Simulation summary

transition-state theory on ωB97M-V//r2SCAN+rVV10 predicts that the reaction OH* + CF3C2H4SH → C3H4F3S* + H2O on methylated amorphous SiO2 with 2.8 × 10¹⁴ Si-CH3/cm² and 1.4 × 10¹⁴ OH/cm² (SiOCH model) (supercell area 1.45 nm², p_gas = 10 Pa) (remark: not checked against measurements; one patch of a glass that a learned potential made; the slab may have a lower form) has a kB T² d ln k_des/dT for the gaseous product at 250 °C of 0.23 eV and a log10[k_des(product) (s⁻¹)] at 250 °C of 12.2.
transition-state theory on optB88-vdW//r2SCAN+rVV10 predicts that the reaction N-H* + HBpin → N-B(pin)* + H2 (HBpin = pinacolborane) on a-Si3N4 surface bearing 4.3 NH2 groups and 4.3 NH groups per nm² (supercell area 1.16 nm², p_gas = 10 Pa) (remark: not checked against measurements; its edge-sharing tetrahedra may be unusually reactive; one patch of a glass that a learned potential made; the slab has a lower form) has a kB T² d ln k_des/dT for the gaseous product at 250 °C of 0.00 eV and a log10[k_des(product) (s⁻¹)] at 250 °C of 12.3.